Simulation summary

## the aqueous cleavage of the Si-N bond of Si(NH2)3-NHSiH3 (a cluster model of silicon nitride) by water (helped by H2PO4⁻), 3 further explicit waters, etchant at 1 mol/L, associative path
B3LYP-D4/C-PCM results
remark: this method missed its lab check; another path, with a much lower barrier, may be taken instead; ωB97M-V's Si-N barriers are far below those from measured etch rates
ΔG at 25 °C from the lower to the upper of the two points defining the ωB97M-V barrier: 27.8 kJ mol⁻¹

## Ti–N bond cleavage in Ti(OH)3-NHTi(OH)3 (a cluster model of the oxidized titanium nitride surface) by Cl⁻ in aqueous solution, extra explicit waters: 3, etchant: 1 M, path: new group binds to the metal first
B3LYP-D4/C-PCM results
remark: this method missed its lab check; a lower path may exist; the metal has fewer neighbors than in many solids, so may react far more easily than its film; the metal may hold too few waters; ωB97M-V's barriers on metals are below measured ones; forms with a further bridge, which can be much lower, were left out
ΔG at 25 °C from the lower to the upper of the two points defining the ωB97M-V barrier: 117.8 kJ mol⁻¹

## HF-induced Si–C bond scission in SiF3–CH3 (low-k OSG cluster model) in water, 1 M etchant, 2 more waters treated explicitly, associative channel
B3LYP-D4/C-PCM results
remark: this method missed its lab check
ΔG at 25 °C from the lower to the upper of the two points defining the ωB97M-V barrier: 159.7 kJ mol⁻¹

## the aqueous cleavage of the Si-N bond of Si(NH2)-NH at a corner of the cage Si4(NH)6, whose other corners bear H (a cluster model of silicon nitride) by water, 3 further explicit waters, in pure water, associative path
B3LYP-D4/C-PCM results
remark: this method missed its lab check; ωB97M-V's Si-N barriers are far below those from measured etch rates
ΔG at 25 °C from the lower to the upper of the two points defining the ωB97M-V barrier: 67.6 kJ mol⁻¹

## Ge wet-etch step modeled by Ge-Ge cleavage of the Ge(GeH3)3-GeH3 cluster with F⁻(aq), with 3 extra water molecules treated explicitly, 1 mol L⁻¹ etchant, direct pathway involving no adduct
B3LYP-D4/C-PCM results
remark: this method missed its lab check; ωB97M-V's barriers for Ge and SiGe are far above those from measured etch rates
ΔG at 25 °C from the lower to the upper of the two points defining the ωB97M-V barrier: 176.6 kJ mol⁻¹

## cleavage of the Si–Si bond in the Si cluster model Si(OH)2F-SiH3 by HF in water, 1 M etchant, 3 more waters treated explicitly, associative channel
B3LYP-D4/C-PCM results
remark: this method missed its lab check
ΔG at 25 °C from the lower to the upper of the two points defining the ωB97M-V barrier: 102.0 kJ mol⁻¹

## the aqueous cleavage of the Si-Cl bond of Si(OSiH3)(OH)2-Cl (a cluster model of SiO2 with leftover Cl) by HF2⁻, 3 further explicit waters, etchant at 1 mol/L, associative path
B3LYP-D4/C-PCM results
remark: this method missed its lab check
ΔG at 25 °C from the lower to the upper of the two points defining the ωB97M-V barrier: 40.2 kJ mol⁻¹

## reaction GeHF2-GeH3 + HF2⁻ (Ge-Ge cleavage, aqueous, Ge cluster model), 1 M etchant, 3 more waters treated explicitly, associative channel
B3LYP-D4/C-PCM results
remark: this method missed its lab check; B3LYP-D4 and ωB97M-V disagree, so the saddle may be misplaced; ωB97M-V's barriers for Ge and SiGe are far above those from measured etch rates
ΔG at 25 °C from the lower to the upper of the two points defining the ωB97M-V barrier: 164.2 kJ mol⁻¹